## wurtzite AlN [P63mc], Li on Al's site, charge 0, spin 1, about Cs symmetry, nucleus: Li with 4 N at 1.90 to 2.29 Å, part of the defect, 2.2 Å from the atom with the most spin
HSE results
isotropic ⁷Li hyperfine coupling a: -8.42 MHz
axial ⁷Li hyperfine coupling b (A∥ = a + 2b): -1.48 MHz
quadrupole coupling eQVzz/h of ⁷Li: 0.43 MHz
field-gradient asymmetry η: 0.38
net spin on the atom (in its Voronoi cell): 0.061 electrons
net s spin on the atom (in its PAW sphere): -0.002 electrons

## Si-Si bond oxidation of SiH(OSiH<sub>3</sub>)<sub>2</sub>-SiH<sub>3</sub> (cluster model of silicon's native oxide) by H<sub>2</sub>O<sub>2</sub> with HF in aqueous solution, one-step oxidation mechanism, with 3 additional explicit waters, etchant as a preformed complex at 1 M
ωB97M-V/C-PCM//B3LYP-D4 results
remark: this method missed its lab check
Gibbs energy of the reactant complex relative to the separated reactants (25 °C): 39.0 kJ/mol
Gibbs energy of the transition state relative to the separated reactants (2 Si-O bonds form, Si-Si breaks, O-O breaks and 4 H transfers, 25 °C): 122.7 kJ/mol
Gibbs energy of the product complex relative to the separated reactants (25 °C): -524.7 kJ/mol

## (0001) face of beta-Si<sub>3</sub>N<sub>4</sub> carrying 6.0 NH<sub>2</sub> sites and 6.0 NH sites per nm², band of the bend of NH bonded to two Si (the 3rd highest in wavenumber of 3 such; one mode per cell) at the reacting site after the step N-H* + Si(nPr)Cl3 → N-Si(nPr)Cl2* + HCl, in-plane cell area of 1.5 nm²
rev-vdW-DF2 results
remark: not checked against measurements; the product may have lower forms
infrared intensity (per cell, field normal to the surface): 2.2 km/mol

## the reaction Rh(EtCp)(chd)* → Rh(chd)* + (EtCp)* on Rh(211) precovered with 7.3 CO per nm², 1.78 nm² cell, chd: 1,3-cyclohexadiene
harmonic transition-state theory on RPBE//rev-vdW-DF2 results
remark: the barrier may be far too high, as the path may not begin at the reactant's lowest pose; a lower path may have been missed; may be too fast, as any rise to the separated fragments isn't counted
log10 of the reaction probability per collision from the gas (300 °C, if the layer doesn't block it): -37.9

## hydroxylated monoclinic HfO2(001), with 7.6 bridging OH per nm², reaction O-H* + BCl3 → O-BCl2* + HCl (first ligand exchange), 1.06 nm² cell
r²SCAN+rVV10 results
remark: this method missed its lab check on barriers; a higher saddle may lie on the way; a lower path may exist
activation barrier (from the adsorbed state): 1.04 eV
transition-state energy (relative to the separated reactants): -1.00 eV
reverse barrier (from an intermediate): 1.68 eV

## reaction Si2Cl6* → 2 SiCl3* on Si-terminated PtSi(011) (axes b < a < c) precovered with 3.8 PF3 per nm², in-plane cell area 1.58 nm²
r²SCAN+rVV10//rev-vdW-DF2 results
remark: the same calculation in rev-vdW-DF2 missed its lab check on clean surfaces' barriers; the layer has a lower arrangement that the search missed; the surface itself rearranges; only an estimate, as no saddle converged
activation barrier from the adsorbed reactant: 0.97 eV
energy of the transition state relative to the gas-phase reactant: 0.41 eV

## gas-phase formation of ZrHF<sub>3</sub> and SiF(CH<sub>3</sub>)<sub>3</sub> from ZrF<sub>4</sub> and SiH(CH<sub>3</sub>)<sub>3</sub> via ligand exchange
r²SCAN-D4//ωB97X-D3(BJ) results
remark: not checked against measurements
activation enthalpy at 298 K (from separated reactants, singlet path): 75.2 kJ/mol

## a-InGaZnO<sub>4</sub>, reaction Ga-O + CH3OH → Ga-OCH3 + H-O of one molecule with one Ga-O bond, at one 1.84 Å bond picked for a low product, with the attacked Ga bonded to 4 O, and the leaving O to 2 Ga and 1 Zn at angles of 111° and 123° to the bond, with the molecule beside it, before it reacts
r²SCAN+rVV10 results
remark: a learned potential made the glass; other bonds change too
Bader charge of the attacked Ga: 1.88 e
Bader charge of the leaving O: -1.30 e
Bader charge of the molecule's O: -1.22 e
Bader charge of the transferred H: 0.64 e

## γ-InSe [R3m], interstitial Co
r²SCAN+rVV10 results
Bader charge of the Co atom (defect charge +2): 0.76 e
Bader charge of the Co atom (defect charge +1): 0.62 e
Bader charge of the Co atom (defect charge 0): -0.20 e

## tetragonal Hf<sub>0.5</sub>Zr<sub>0.5</sub>O<sub>2</sub>:Ga,P (P42/nmc, 3.12% Ga and 3.12% P relative to all cations), unstressed, disorder represented by a single Hf<sub>15</sub>Zr<sub>15</sub>GaPO<sub>64</sub> quasirandom cell
HSE results
remark: not checked against measurements; the tetragonal cell is distorted, and is tetragonal only on average
shortest edge of the pseudocubic cell: 5.062 Å
middle edge of the pseudocubic cell: 5.074 Å
longest edge of the pseudocubic cell: 5.197 Å

## HCO adsorbed on Mo(321) precovered with 1.8 acac per nm², 1.67 nm² cell, acac: acetylacetonate
r²SCAN+rVV10//rev-vdW-DF2 results
remark: the same calculation in rev-vdW-DF2 missed its lab check on clean surfaces; the layer has a lower arrangement that the search missed; the clean surface's cell may differ in width
change in adsorption energy from the clean surface (positive if weaker): -0.03 eV

## single Hf adatom on NH-covered TiN(111) (θ_NH = 1 ML, occupying the next N layer's sites)
r²SCAN+rVV10 results
remark: this method missed its lab check on barriers; the adatom is metastable, as it's lower once it enters or rearranges the surface; it has partly or wholly broken a bond of the surface; an idealized termination
hopping diffusion barrier in the easiest direction: 1.554 eV

## Ir [Fm-3m], free-standing 3.11 nm thick (111) film, 14 atomic layers, with 7.8 N atoms/nm² adsorbed in an ordered layer on the top face, 300 K, current along [1-21]
PBEsol on rescaled r²SCAN geometries results
remark: not checked against measurements
ballistic conductance per width: 60.2 G₀/nm
ballistic conductance per cross-sectional area: 1.51 ×10¹⁵ S/m²
ratio to the bulk's ballistic conductance per area: 0.744
ratio to the bulk's conductivity (at the same constant relaxation time): 0.574
ratio to the clean film's ballistic conductance (along the same crystal direction): 0.889

## hydroxylated wurtzite ZnO(0001), with 5.6 bridging OH per nm², ordered monolayer of the aminosilane C22H49NSi (O-H* + R-SiMe2(NMe2) → O-SiMe2R* + HNMe2, R = octadecyl), 2.77 molecules per nm², 1 per cell
optB88-vdW on rev-vdW-DF2 geometries results
remark: this kind of calculation missed its lab check; the polar slab has an unscreened field; such changes were mostly too negative
change in work function on coating (the step in the vacuum level, with no band bending): 0.76 eV

## rock-salt GaN co-doped with 12.5 at.% Mg and 4.17 at.% Mo (cation basis), unstressed, disorder represented by a single Ga<sub>40</sub>Mg<sub>6</sub>Mo<sub>2</sub>N<sub>48</sub> quasirandom cell
r²SCAN+rVV10 results
mean Bader charge of Ga: 1.74 e
mean Bader charge of Mg: 1.72 e
mean Bader charge of Mo: 2.33 e
mean Bader charge of N: -1.76 e

## zinc-blende GeSi, tungsten dopant on a germanium site (W<sub>Ge</sub>), ordered model, q = -2, n<sub>def</sub> = 1×10²⁰ cm⁻³, without phonon-carrier scattering
PBEsol (partly with r²SCAN force constants) + T-matrix and Boltzmann transport results
remark: the same calculation in r2SCAN missed its lab check on dopants that give free carriers; from a small supercell, whose images affect the defect strongly; the real, disordered material conducts heat much less well
reduction of the lattice thermal conductivity at 300 K: 65 %
added thermal resistivity at 300 K: 17 m K/kW